Computed values

defect chalcopyrite HgAl$_{2}$S$_{4}$ (at 600 K) was studied in r2SCAN, where its intragranular κ$_{lat}$ along the a axis (grain size 100 nm) equals 0.87 W/m-K, its κ$_{L}$ ∥ b (within one 100 nm grain) equals 0.87 W/m-K and its intragranular κ$_{lat}$ along the c axis (grain size 100 nm) equals 1.0 W/m-K.
Within r2SCAN+rVV10, tetragonal BiMgO$_{2}$F in P4mm, No. 99 (at 300 K) is found to have an intragranular κ$_{lat}$ along the a axis (grain size 100 nm) of 5.6 W/m-K, a κ$_{L}$ ∥ b (within one 100 nm grain) of 5.6 W/m-K and an intragranular κ$_{lat}$ along the c axis (grain size 100 nm) of 1.7 W/m-K.
Within r2SCAN, monoclinic Na$_{2}$Pr$_{4}$O$_{2}$Cl$_{9}$ in P2$_{1}$/m, No. 11 (at 300 K) is found to have an intragranular κ$_{lat}$ along the a axis (grain size 100 nm) of 0.48 W/m-K, a κ$_{L}$ ∥ b (within one 100 nm grain) of 0.87 W/m-K and an intragranular κ$_{lat}$ along the c axis (grain size 100 nm) of 0.45 W/m-K.
Within r2SCAN+U, monoclinic SrVO(PO$_{4}$) in C2/c, No. 15 (at 300 K) is found to have an intragranular κ$_{lat}$ along the a axis (grain size 100 nm) of 3.2 W/m-K, a κ$_{L}$ ∥ b (within one 100 nm grain) of 2.9 W/m-K and an intragranular κ$_{lat}$ along the c axis (grain size 100 nm) of 3.4 W/m-K.
BaPdF4 in I4/mcm (at 300 K) was studied in r2SCAN, where its intragranular κ$_{lat}$ along the a axis (grain size 100 nm) equals 1.7 W/m-K, its κ$_{L}$ ∥ b (within one 100 nm grain) equals 1.7 W/m-K and its intragranular κ$_{lat}$ along the c axis (grain size 100 nm) equals 2.3 W/m-K.
Within r2SCAN, orthorhombic Mg$_{3}$ZnO$_{4}$ in Pmmm, No. 47 (at 300 K) is found to have an intragranular κ$_{lat}$ along the a axis (grain size 100 nm) of 13 W/m-K, a κ$_{L}$ ∥ b (within one 100 nm grain) of 8.6 W/m-K and an intragranular κ$_{lat}$ along the c axis (grain size 100 nm) of 7.8 W/m-K.
tetragonal MgZn$_{3}$Te$_{4}$ in I$\bar{4}$2m, No. 121 (at 300 K) was studied in r2SCAN+rVV10, where its intragranular κ$_{lat}$ along the a axis (grain size 100 nm) equals 4.3 W/m-K, its κ$_{L}$ ∥ b (within one 100 nm grain) equals 4.3 W/m-K and its intragranular κ$_{lat}$ along the c axis (grain size 100 nm) equals 3.9 W/m-K.
Within r2SCAN+rVV10, monoclinic CuGeS$_{3}$ in P2$_{1}$/m, No. 11 (at 300 K) (remark: metallic, and in good metals electrons carry most of the heat; the lattice part leaves out scattering by electrons, so may be too high) is found to have an intragranular κ$_{lat}$ along the a axis (grain size 100 nm) of 3.1 W/m-K, a κ$_{L}$ ∥ b (within one 100 nm grain) of 9.6 W/m-K and an intragranular κ$_{lat}$ along the c axis (grain size 100 nm) of 0.54 W/m-K.